formula; theory; separation work [J/m2]; shortest interatomic distance across the interface [angstrom]; interface dipole [eV]
cubic CdF2 (111)/hexagonal ZnO (0001)A interface; r2SCAN+rVV10; 1.33; 1.95; 0.169